First-principles data

Zn2Cu2Pd (Immm); r²SCAN; CIELAB lightness 84; CIELAB a* 6; CIE b* 11; C* value in CIELAB color space 12
InAu5Ag4 (P4/mmm); r²SCAN; electronic density of states at the Fermi level N(EF) 0.32 per eV per atom
C6H7BrN2O3Pb (P21/c); r2SCAN+rVV10; hole effective mass along [010] 1.2 mₑ; effective hole mass parallel to a 1.3 mₑ; mh* (⊥ ab plane) 4.4 mₑ
AuCa2 (C2/m); r²SCAN; electronic density of states N(EF) with SO coupling 0.74 per eV per atom
CuYCaSe3 (P21/m); r²SCAN; stiffness coefficient c44 23.4 GPa; stiffness coefficient c55 28.2 GPa; stiffness coefficient c66 38.4 GPa; stiffness coefficient c15 -3.0 GPa; stiffness coefficient c25 -1.8 GPa; stiffness coefficient c35 4.5 GPa
Pt5TaMg4 (P4/mmm); r²SCAN; CIELAB lightness 83; CIELAB a* -2; CIE b* 8; C* value in CIELAB color space 8
Cu9Ni3La (C2/m); r²SCAN; plasma frequency 3.66 eV; rms electron group velocity at EF 3.78 ×10⁵ m/s; figure of merit ρ0λ 14.9 ×10⁻¹⁶ Ω m²; minimum plasma energy ħω_p 3.55 eV; highest plasma frequency ωp in any direction 3.84 eV; product of resistivity and electron mean free path along the most favourable axis 13.8 ×10⁻¹⁶ Ω m²
SnSr4Te5 (I4); r2SCAN+rVV10; average Bader charge of Sr 1.48 e; average Bader charge of Sn 0.76 e; average Bader charge of Te -1.33 e
SnGaHf6 (Pm-3); r²SCAN; stiffness coefficient c11 234 GPa; stiffness coefficient c12 56.5 GPa; stiffness coefficient c44 45.9 GPa
YAu7Ga5 (Imm2); r²SCAN; electronic density of states N(EF) with SO coupling 0.22 per eV per atom
In2FeTe4 (I-42m); r2SCAN+rVV10; zz component of the Fe electric-field-gradient tensor in its principal axis system 15.1 ×10²¹ V/m²; (Vxx − Vyy)/Vzz at the Fe site 0.01; zz component of the In electric-field-gradient tensor in its principal axis system -1.85 ×10²¹ V/m²; (Vxx − Vyy)/Vzz at the In site 0.02; magnitude of the In quadrupole coupling constant 34.6 MHz; position of the highest-frequency peak in the indium NQR spectrum 5.77 MHz
C17H18FeO (P1); r2SCAN+rVV10 shifted to the HSE06 gap; photon energy at which the direct absorption coefficient reaches 1 μm⁻¹ 3.40 eV; computed energy difference ΔE (absorption onset minus band gap) 0.04 eV; photon energy at which the direct absorption coefficient reaches 10 μm⁻¹ 5.13 eV; coefficient of direct absorption for 589 nm light 0.00 per μm; photovoltaic efficiency limit of a 0.5 μm film from direct optical transitions 0.8 %